Calculated properties

crystal & symmetry & case & functional & remark & result \\
\hline
rhombohedral ordered In$_{0.4}$Ga$_{0.6}$N & R3m & - & DFT-r2SCAN & - & cell length a 3.322 angstrom; unit-cell parameter c 41.07 angstrom; density 6.459 g/cm3; mean distance to the closest neighbouring atom 1.995 angstrom; minimum first-shell distance around Ga 1.922 angstrom; longest Ga–X distance (X = first-shell neighbor) 2.014 angstrom \\
orthorhombic B$_4$N$_3$P & Imm2 & - & GFN1-xTB (tight binding) & without LO-TO splitting & highest optical phonon frequency at Γ 1487 cm⁻¹ \\
monoclinic ordered Ta$_{1.5}$Nb$_{0.5}$O$_5$ & Pm & - & SCAN & - & computed minimum direct energy gap 3.132 eV \\
rhombohedral Nb$_7$Co$_6$ & R-3m & - & MACE-MPA-0 (machine-learned potential) & - & average volume per atom 14.4 Å3/atom \\
K2NiF4-type Ba2RuO4 & I4/mmm & - & DFT-PBEsol & - & average volume per atom 14.8 Å3/atom \\
TaCo4Ni3Si4 & Pm & - & DFT-r2SCAN & - & electronic density of states near the Fermi level (within about 0.4 eV) 0.693 states/eV per atom \\
TaMoB2 & R-3m & - & DFT-PBE & - & electronic density of states near the Fermi level (within about 0.2 eV) 0.329 states/eV per atom; mean Fermi velocity ⟨v$_F$⟩ 5.182 10⁵ m/s \\
GePtS2Se2 & P2/m & on the lattice of HfPtS2Se2 & rVV10 & - & mean distance to the closest neighbouring atom 2.478 angstrom; ⟨d$_{NN}$⟩ (Ge site, 6-fold coordination) 2.538 angstrom \\
hexagonal Na$_2$GaBC$_2$ & P-6m2 & - & PET-MAD-S 1.6 (machine-learned potential) & - & E$_{form}$ 0.32 eV per atom \\
hexagonal ZrSiC$_2$ & P6$_3$mc & (0001) plane strained biaxially by -0.75% & DFT (LDA) & - & CBM effective mass 0.47 m0 \\
orthorhombic Ba$_2$SrTi$_3$O$_9$ & Amm2 & - & DFT-PBE & doubtful: it includes the strain energy of another functional's geometry & E$_{form}$ -3.08 eV per atom \\
monoclinic disilver telluride & - & - & mBJ & doubtful: the gap is so narrow that the bands may be crossed or inverted & computed minimum direct energy gap 0.099 eV \\